Task: estimate the HISS result for a Si dangling bond (backed by two Ge and one Si) with added S near the interface of HfO2/SiO2 on Si0.75Ge0.25(001) strained to Si (interface 4: lower (001) face of Si₀.₇₅Ge₀.₂₅ abutting SiO₂, 0.6 Å into Si₀.₇₅Ge₀.₂₅) (remark: one site in one model; a metastable level in HSE06; a lower structure may be missing; the passivant also bonds to other atoms; the same calculation in HSE06 missed its lab check).
Answer: E_t − E_v (+1/0), Si₀.₇₅Ge₀.₂₅ 0.36 eV

Q: What does DFT (r2SCAN) give for interstitial H near the interface of SiO2 on Si0.75Ge0.25(001) strained to Si (3.9 Å into the Si0.75Ge0.25 from interface 2, bonded to 2 Si at charge +1, bonded to 1 Si at charge -1) (remark: one site in one model; the same calculation in HSE06 missed its lab check)?
A: The E_t − E_v (+1/-1), Si₀.₇₅Ge₀.₂₅ is 0.28 eV.